Simulation summary

When the reaction Mo(CH2CHCH2)Cp(CO)2* + O* → Mo(CH2CHCH2)Cp(CO)* + CO2* on Mo(110) precovered with 4.6 O per nm² (surface cell area 1.75 nm²) is calculated with optB88-vdW//rev-vdW-DF2 (remark: the same calculation in rev-vdW-DF2 missed its lab check on clean surfaces' barriers; the barrier may be too high, as the path starts above the reactants' lowest state), the activation barrier from the separately adsorbed reactants is 2.64 eV.

When the reaction H2* + F* → HF* + H* on Ir(211) precovered with 14.6 F per nm² (1.09 nm² cell) is calculated with r²SCAN+rVV10//rev-vdW-DF2 (remark: the same calculation in rev-vdW-DF2 missed its lab check on clean surfaces' barriers; the layer rearranges into a higher form than its reference, and a lower one may exist; the layer has a lower arrangement that the search missed; a lower minimum lies just before the saddle; the top lies below the separated reactants or products), the activation barrier from the separately adsorbed reactants is -0.25 eV.

We ran RPBE//rev-vdW-DF2 on the reaction Ru(EtCp)(dmpd)* + O* → Ru(CH3C(CH2)CHC(CH2)CH2)(EtCp)* + OH* on Ru(10-15) precovered with 5.9 O per nm² (1.69 nm² cell, dmpd: 2,4-dimethylpentadienyl) (remark: the layer rearranges into a higher form than its reference, and a lower one may exist; the barrier may be far too high, as the path may not begin at the reactant's lowest pose; the search may have missed a lower arrangement of the layer) and found that its activation barrier from the separately adsorbed reactants is 3.00 eV.

When MoBr₄* + SiCl₃* → MoBr₃* + SiBrCl₃* on Mo₅Si₃(110) (Si termination) is calculated with r²SCAN+rVV10//rev-vdW-DF2 (remark: the same calculation in rev-vdW-DF2 missed its lab check; the path's real top is probably higher; only an estimate, as no saddle converged), the activation barrier from the separately adsorbed reactants is 1.02 eV.

When the reaction Hf(NH2)CpCl2* + H* → Hf(NH2)CpCl* + HCl* on Hf/N-terminated HfN(100) is calculated with r²SCAN+rVV10//rev-vdW-DF2 (remark: the same calculation in rev-vdW-DF2 missed its lab check; freeing the products takes more than this barrier; only an estimate, as no saddle converged; a reactant or product has no intact minimum), the activation barrier from the separately adsorbed reactants is 2.46 eV.

When the reaction Rh(acac)(cod)* + H* → Rh(cod)* + Hacac* on Rh(100) (Hacac: acetylacetone (enol), acac: acetylacetonate, cod: 1,5-cyclooctadiene) is calculated with r²SCAN+rVV10//rev-vdW-DF2 (remark: the same calculation in rev-vdW-DF2 missed its lab check; the saddle is only one stage's, and another may be higher; DFT didn't follow the whole path), the activation barrier from the separately adsorbed reactants is 1.02 eV.

We ran r²SCAN+rVV10//rev-vdW-DF2 on Ni(tmeda)Cl₂* + AlCl₂* → Ni(tmeda)Cl* + AlCl₃* on Ni₂Al₃(101̄1) (Al-terminated) (tmeda: tetramethylethylenediamine) (remark: the same calculation in rev-vdW-DF2 missed its lab check) and found that its activation barrier from the separately adsorbed reactants is 0.28 eV.

We ran r²SCAN+rVV10//rev-vdW-DF2 on Ti(CH₃)Cl₃* + H* → Ti(CH₃)Cl₂* + HCl* on Si/Ti-terminated C54-type TiSi₂(131) (a < b < c setting) (remark: the same calculation in rev-vdW-DF2 missed its lab check; the path's real top is probably higher; probably too high; only an estimate, as no saddle converged; a reactant or product has no intact minimum) and found that its activation barrier from the separately adsorbed reactants is 2.18 eV.